Computed values

gaseous NiClBr, name: bromochloronickel
functional: ωB97X-D3(BJ)
stockholder (Hirshfeld) charge on Ni: 0.38 e
stockholder (Hirshfeld) charge on Cl: -0.21 e
stockholder (Hirshfeld) charge on Br: -0.17 e
Hirshfeld spin population on the Ni atom: 1.64
Hirshfeld spin population on the Cl atom: 0.18
Hirshfeld spin population on the Br atom: 0.19